formula & symmetry & case & method & remark & result \\
\hline
amorphous TiO2 with 4.1 OH per nm² & - & tetrakis(dimethylamido)hafnium adsorbed on a full inhibitor layer of trimethoxy(propyl)silane (bound by Si(nPr)(OMe)3 + H* → SiC5H13O2* + CH4O; 2.0 per nm²), less one molecule per cell,, 1.46 nm² cell & transition-state theory on r2SCAN+rVV10 & not checked against measurements; one patch of a glass that a learned potential made; with estimated vibrations & Arrhenius E$_{a}$ for molecular desorption at 250 °C 0.80 eV; log10 A (s⁻¹), molecular desorption, 250 °C 19.1; 150 °C rate constant for desorption as the intact molecule, as log10(k/s⁻¹) 9.5; 250 °C rate constant for desorption as the intact molecule, as log10(k/s⁻¹) 11.4; 350 °C rate constant for desorption as the intact molecule, as log10(k/s⁻¹) 12.6 \\
rutile tin dioxide & #136 & vanadium-on-Sn substitution, defects of charge +1 at 1×10²⁰ cm⁻³, no scattering by free electrons or holes, mean over crystal directions & HSE06 (partly with r2SCAN force constants) + T-matrix and Boltzmann transport & the same calculation in r2SCAN missed its lab check on dopants that give free carriers; the defect's scattering is probably a little low; the change in the bonds probably reaches beyond the atoms calculated; rough, as an atom is too loosely held to be harmonic & k$_{L}$ (T = 200 K) 54.8 W/(m·K); k$_{L}$ (T = 400 K) 27.5 W/(m·K); k$_{L}$ (T = 600 K) 18.4 W/(m·K) \\
bulk GaN (P63mc) in which magnesium occupies 6.25% of the gallium positions (impurity density 2.7×10²¹ cm⁻³) & - & neutral dopants arranged periodically, fixed undoped r2SCAN cell, without spin-orbit interaction & TASK on r2SCAN geometries & not checked against measurements & E$_{V}$ − E$_{F}$ (undoped host with the same number of holes in jellium) 0.273 eV \\
Mn/1H-NbS$_{2}$ free-standing monolayer with one S2 double vacancy, both S atoms of a column removed (one Mn atom) & - & at the transition state for crossing the sheet & rev-vdW-DF2 & - & absolute out-of-plane displacement from the sheet mid-plane 0.02 Å; QTAIM charge of Mn -0.08 e; atomic moment of manganese by Hirshfeld analysis 1.89 μ_B; N↑ − N↓ 2.07 μ_B; shortest manganese–niobium distance 2.22 Å; shortest manganese–sulfur distance 2.50 Å \\
boron interstitial in the subsurface region of Pt(111) & - & B areal density 2.1 nm⁻², energetically preferred site in the top 2.15 Å of the solid & RPBE on rescaled rev-vdW-DF2 geometries & the same calculation in rev-vdW-DF2 missed its lab check on pure metals & E$_{abs}$(B) vs. BH$_{3}$(g) − 3/2 H$_{2}$(g) (exothermic if < 0) -1.91 eV; relative energy (on-surface boron taken as zero) -0.55 eV \\
Ir6 cluster adsorbed on monolayer MoS$_{2}$ & - & adsorbed without reacting with the surface & PBEsol & the same calculation in r2SCAN+rVV10 missed its lab check & energy of the heaped or upright form less the flat-lying form -0.45 eV \\
adsorbed WCl$_{5}$ on a hydroxylated monoclinic HfO$_{2}$($\bar{1}$11) slab with 2.3 terminal OH, 2.3 bridging OH and 2.3 H$_{2}$O per square nanometre & - & non-dissociative adsorption, θ = 0.76 nm⁻² & HSE06-D3//r2SCAN+rVV10 & not checked against measurements; a bond of the surface opens & energy of adsorption, negative when adsorption is favorable -3.59 eV \\
clean NiAl(110) slab & - & C atom (bonded to O and Co, and to Ni of the surface; one of 2 alike) of intact adsorbed CoCp(CO)2, adsorbed at an areal density of 1.08/nm² & PBEsol ΔSCF on r2SCAN+rVV10 geometries & its lab check passed, but had no case like this & Fermi-referenced C 1s XPS binding energy calibrated to a single measured peak 285.85 eV \\
a-Ta$_{2}$O$_{5}$ with a surface OH coverage of 4.7 per nm² & - & reaction Ru(EtCp)(NC4H4) → RuC11H13N(H)* (in which the surface's O-H bond parts, with what it took from the surface in brackets; Ru(EtCp)(NC4H4) = (ethylcyclopentadienyl)(pyrrolyl)ruthenium), 1.27 nm² supercell, gas pressure 10 Pa & transition-state theory on rev-vdW-DF2//r2SCAN+rVV10 & this method missed its lab check on sticking probabilities; no saddle was found; one patch of a glass that a learned potential made; the path is probably at a poor site; the slab has a lower form & log10 of forward reaction events per site per second at 250 °C, disregarding the reverse reaction 4.2 \\
unmodified TiN (100) surface & - & ordered monolayer of the carboxylic acid C5H10O2 (R-COOH → RCOO* + ½ H2, R = butyl), coverage 4.48 molecules nm⁻², 2 per surface cell & BEEF-vdW on rev-vdW-DF2 geometries & this kind of calculation missed its lab check; such changes were mostly too negative & work function change upon coating 0.24 eV \\
Si–Si bond scission by HF$_{2}$⁻ in water for the silicon model cluster SiH$_{2}$(OH)–SiH$_{2}$SiH$_{3}$ & - & with 3 extra explicit water molecules and 1 M etchant, via an associative route & LC-ωPBE-D3(BJ)/SMD//B3LYP-D4 & this method missed its lab check & Gibbs free energy of association of the separated reactants into the reactant complex at 25 °C 22.5 kJ mol⁻¹; Gibbs free energy of the first transition state (Si-F bond formation) relative to the separated reactants at 25 °C 54.6 kJ mol⁻¹; ΔG(INT1, adduct) at 25 °C relative to separated reactants 35.5 kJ mol⁻¹; free energy of the Si–Si cleavage transition state TS2 at 25 °C relative to the reactants at infinite separation 77.1 kJ mol⁻¹; G(INT2) − G(separated reactants) at 25 °C (bond broken, new group on the center) 63.6 kJ mol⁻¹; Gibbs free energy of TS3 (2 H transfers) relative to the separated reactants at 25 °C 65.9 kJ mol⁻¹ \\
hydrogenated amorphous silicon carbide (a-SiC:H, 42 at.% H, Si$_{40}$C$_{44}$H$_{60}$ cell) & - & reaction Si-Si + HF → Si-F + H-Si of one molecule with one Si-Si bond, for the bond with the lowest-energy transition state found & rev-vdW-DF2 on r2SCAN+rVV10 geometries & barely checked against measurements; the glass is a bond-switching model; probably about 0.2 eV too low, to judge by coupled cluster on molecules & energy barrier relative to the most stable pre-reaction complex at the bond 1.06 eV \\
normal-density SiO$_{2}$ continuous random network generated by bond switching & - & one triplet O2 molecule, deepest energy well in a single cell, centered 3.15 Å from the closest atom of the undisturbed matrix, with a closest O–O contact of 3.14 Å & r2SCAN on r2SCAN+rVV10 geometries & not checked against measurements; the glass is a bond-switching model; the search can miss sites where the gas takes an electron or reacts & gas insertion energy E$_{ins}$ (w.r.t. the free gas, negative for binding) -0.10 eV \\
gas-phase dissociative ionization e⁻ + SiI(OMe) → SiI + OCH3⁺ (rearranged) + 2 e⁻ & - & - & CCSD(T)//ωB97X-D3(BJ) & not checked against measurements & thermodynamic threshold energy at 0 K 11.82 eV \\
N-doped Ir(111) (one substitutional N in the topmost layer) & - & N shifts off the site during geometry optimization & BEEF-vdW on rescaled rev-vdW-DF2 geometries & the same calculation in rev-vdW-DF2 missed its lab check on pure metals; metastable, as the impurity lies lower away from the site & energy change on replacing one iridium atom with nitrogen drawn from gaseous NH$_{3}$ less 3/2 H$_{2}$, the removed atom going to solid iridium 2.30 eV; E$_{seg}$ (vs. equivalent site 4.4 Å deep, negative when this site is preferred) -2.24 eV \\
clean ruthenium (0001) surface & - & bis(ethylcyclopentadienyl)ruthenium adsorbed on a full inhibitor layer of butylphosphonic acid (bound by BuPO3H2 → PC4H10O3* + ½ H2; 5.7 per nm²), less one molecule per cell,, slab cell with a surface area of 1.57 nm² & rev-vdW-DF2//r2SCAN+rVV10 & not checked against measurements; the reference layer relaxed to a lower form & ΔE$_{ads}$ for the molecularly adsorbed state (negative = stable) -0.67 eV \\
dissociative (e,2e) reaction of gas-phase VF$_{4}$ leading to neutral VF$_{3}$ and the F⁺ ion & - & - & r2SCAN-D4//ωB97X-D3(BJ) & not checked against measurements; a structure keeps a stray imaginary mode & thermodynamic threshold energy at 0 K 22.58 eV \\
fragmentation of surface-bound SiH$_{2}$OCH(CH$_{2}$N(CH$_{3}$)$_{2}$)(CH$_{3}$) into SiH$_{2}$ and 1-dimethylamino-2-propanolate (dmap) adsorbates on δ-Ni$_{2}$Si(100) with nickel termination (lattice constants b < a < c) & - & dmap: 1-dimethylamino-2-propoxide & optB88-vdW//rev-vdW-DF2 & the same calculation in rev-vdW-DF2 missed its lab check; a much lower path may exist & barrier height from the adsorbed reactant to the transition state 1.20 eV \\
AlN(0001) with every outermost Al atom capped, 75% by NH$_{2}$ and 25% by NH$_{3}$ & - & reaction N-H* + Hf(MeCp)2Me(OMe) → N-Hf(MeCp)2Me* + MeOH (with that N pulled off the surface, so that the unit has no bond to the surface; Hf(MeCp)2Me(OMe) = methoxo(methyl)bis(methylcyclopentadienyl)hafnium), slab cell with a surface area of 1.00 nm² & r2SCAN+rVV10 & the polar slab has an unscreened field & q$_{B}$(reacting N, TS) from Bader charge analysis -1.32 e; q$_{B}$(reacting H, TS) from Bader charge analysis 0.60 e; q$_{B}$(reacting Hf, TS) from Bader charge analysis 2.26 e; q$_{B}$(reacting O, TS) from Bader charge analysis -1.24 e \\
iPrOH adsorbed on Si(100)-(2×1), with one Cl on each dimer atom & - & non-dissociative adsorption, θ = 0.85 nm⁻² & r2SCAN+rVV10 & not checked against measurements & energy of adsorption, negative when adsorption is favorable -0.29 eV \\
V_O with NH added, near the amorphous Al$_{2}$O$_{3}$/amorphous InGaZnO$_{4}$ interface & - & 6.4 Å from interface 1 on the amorphous InGaZnO$_{4}$ side & HSE06 & one site in one model; the defect moves or rebonds away from this site; a lower structure may be missing; the passivant doesn't stay bonded at the defect; not checked against measurements & binding energy (positive if bound) relative to a free NH radical, charge +2 before and after 0.85 eV \\
amorphous 2:1:2 indium-gallium-zinc oxide & - & In atom (neighbours O at 1.99, 2.02, 2.10 and 2.10 Å; nearest metal Zn at 3.17 Å; 3.18 Å from the defect) at interstitial H (charge 0; as H on metal; nearest metals Zn at 1.7 Å, Zn at 2.8 Å, Ga at 2.9 Å, In at 3.2 Å and In at 3.3 Å) & r²SCAN & a learned potential made the glass; the structure isn't a minimum in HSE06; this method's Ga and In couplings were 30 to 70% too small in two measured radicals; the isotropic part lacks core polarization; this form is never the stable one in HSE06 & A$_{iso}$(¹¹⁵In) -20.1 MHz; A$_{min}$(¹¹⁵In) (hyperfine principal value of smallest magnitude) -19.1 MHz; intermediate-magnitude principal value of the ¹¹⁵In hyperfine tensor -20.0 MHz; ¹¹⁵In hyperfine interaction along the principal axis of strongest coupling -21.2 MHz \\
InGaZnO$_{4}$ (amorphous, low density, 4.75 g/cm³) & - & Ga atom (bonded to 4 O; 3.51 Å from the defect) at interstitial H (charge -1; as H on metal; nearest metals Zn at 1.7 Å, In at 2.1 Å, Zn at 2.9 Å, In at 2.9 Å and Ga at 3.3 Å) & r²SCAN & such values missed their lab check; a learned potential made the glass; usually not the lowest form at this charge & ⁷¹Ga quadrupolar coupling constant C_Q 18.4 MHz; η$_{Q}$ 0.54 \\
reaction SiOC(CH3)(CHC(CH3)(O))* → acac* + Si* on Ru/Si-terminated CsCl-type RuSi(110) & - & acac: acetylacetonate & optB88-vdW//rev-vdW-DF2 & the same calculation in rev-vdW-DF2 missed its lab check & barrier height from the adsorbed reactant to the transition state 0.76 eV \\
elementary step MoO(C$_{2}$H$_{5}$)F$_{3}$* + * → MoO(C$_{2}$H$_{4}$)F$_{3}$* + H* on Mo(110) & - & - & harmonic transition-state theory on rev-vdW-DF2 & this method missed its lab check on barriers & log10(k$_{f}$/s⁻¹) at 200 °C 6.5; log10(k$_{f}$/s⁻¹) at 300 °C 7.6; log10(k$_{f}$/s⁻¹) at 400 °C 8.4; log10 of the site-normalized backward rate constant in s⁻¹ at unit coverages, 300 °C 0.6 \\
amorphous In-Ga-Zn oxide (In:Ga:Zn = 1:1:2) & - & O atom (bonded to 1 In, 1 Ga and 2 Zn; 2.97 Å from the defect) at an O vacancy holding one H (charge +1; as H on metal; the missing O was bonded to 2 In and 2 Zn; nearest metals Zn at 1.8 Å, In at 2.1 Å, In at 2.3 Å, Zn at 2.5 Å and In at 3.1 Å) & LAK on r2SCAN geometries & such values missed their lab check; a learned potential made the glass & C_Q (e²qQ/h) of ¹⁷O -2.96 MHz \\
single Pd atom on unsupported 1H-phase MoSe$_{2}$ monolayer with a pore left by removing one Mo and its full shell of six Se & - & - & rev-vdW-DF2 on r2SCAN+rVV10 geometries & not checked against measurements; the empty opening is metastable; leaving the opening costs more & E$_{b}$ for penetration through the sheet, from the landing site 0.65 eV \\
wurtzite AlN with B on 25% of the cation sites & - & stress-free, one quasi-random Al36B12N48 cell, uniform polarization reversal through the layered hexagonal structure & LDA & the same calculation in r2SCAN+rVV10 missed its lab check; real films switch at far lower fields & theoretical intrinsic coercivity from the steepest slope of the polarization-reversal path, forward 30.0 MV/cm; E$_{c}$,int from the path's maximum slope, backward direction 32.9 MV/cm \\
O vacancy holding one H in amorphous Ga-Zn oxide (Ga:Zn = 5:1) & - & Ga–H configuration (1.53 Å), 2.49 Å between H and the closest O, charge state q = +1 & r²SCAN & a learned potential made the glass; this method's wavenumbers just missed their lab check & highest harmonic wavenumber of H 2064 cm-1; Bader atomic charge of H -0.35 e \\
sinoite (disilicon dinitride oxide) & - & complex formed by a H interstitial defect and an O-on-N antisite, charge 0, C1 symmetry, atom: the defect's H, with 1 Si as neighbours & r²SCAN & - & Einstein frequency along the stiffest axis (all other atoms fixed) 2328 cm-1; second-highest vibrational wavenumber from the single-atom partial Hessian (all other atoms frozen) 1044 cm-1; Einstein wavenumber along the softest principal axis (all other atoms fixed) 815 cm-1 \\
wurtzite-type ZnO with calcium substituted on 25% of the cation sites & - & zero external stress, random alloy modelled by one Zn$_{36}$Ca$_{12}$O$_{48}$ SQS & r2SCAN+rVV10 & - & average QTAIM atomic charge of Zn 1.27 e; average QTAIM atomic charge of Ca 1.53 e; average QTAIM atomic charge of O -1.33 e \\
vacant Si site near the interface between a SiO$_{2}$ overlayer and Si$_{0.75}$Ge$_{0.25}$(001) constrained to the in-plane lattice of Si & - & at a depth of 8.9 Å in the Si$_{0.75}$Ge$_{0.25}$ from interface 2, with 1 Ge + 3 Si as nearest neighbors & HSE06 & one site in one model & total spin magnetization in charge state -1 1 μ_B; shortest Si-Si distance across the vacancy in charge state -1 2.70 Å; largest atomic Hirshfeld spin population, on Ge, charge state -1 0.38 μ_B \\